Calculated properties

CeLaZn4 [Imm2], (001)-plane biaxial strain: +0.75% by DFT (PBEsol) -> first-shell La bond distance (max.) 3.768 Å, lattice strain Δd/d_0 of the (001) planes -1.128 %
SrGeCO [R3m] by LAK -> calculated band gap 0.0 eV